Computed values

formula & case & functional & remark & ⁷¹Ga quadrupolar coupling constant C_Q [MHz] \\
\hline
amorphous InGaZnO4 (cooled at 270 K/ps) & Ga atom (bonded to 4 O; to 5 O without the defect; 2.81 Å from the defect) at interstitial H (charge -1; as a hydroxyl; nearest metals Ga at 2.5 Å, Ga at 2.6 Å, Zn at 2.6 Å, In at 2.7 Å and Ga at 2.8 Å) & HSE06 on r2SCAN geometries & such values missed their lab check; a learned potential made the glass; it may ionize in a larger cell; metals trap two of the electrons, and in HSE06 such forms are almost never as stable as charge +1; includes a lasting rearrangement of the glass & -16.2 \\